Calculated properties

r²SCAN gives a (101) slab of tetragonal Al$_4$NiZn (P4/nbm, No. 125) (spin polarisation off) a surface energy γ of 1.22 J m⁻².
r²SCAN predicts that a (112) slab of tetragonal GeHgS$_4$Zn (I$\bar{4}$, No. 82) has a surface energy γ of 0.51 J m⁻².
r²SCAN gives a (10$\bar{1}$2) slab of hexagonal Be$_{13}$Li$_3$Pd$_2$ (P$\bar{6}$m2, No. 187) a surface energy γ of 1.94 J m⁻².
r²SCAN gives a (10$\bar{1}$2) slab of hexagonal BBeTa (P6$_3$/mmc, No. 194) a surface energy γ of 3.43 J m⁻².
r²SCAN gives a (010) slab of orthorhombic AuBa (Cmcm, No. 63) a surface energy γ of 0.38 J m⁻².
GGA-PBEsol predicts that a (101) slab of tetragonal AlBaGe$_3$ (I4mm, No. 107) has a surface energy γ of 0.71 J m⁻².
r²SCAN gives a (201) slab of orthorhombic Ge$_2$La$_3$N$_{11}$Si$_2$Ti$_2$ (Pba2, No. 32) a surface energy γ of 1.67 J m⁻².
r²SCAN+rVV10 predicts that the (10-11) surface of DyMg2S3 (P-3m1) has a surface energy γ of 0.89 J m⁻².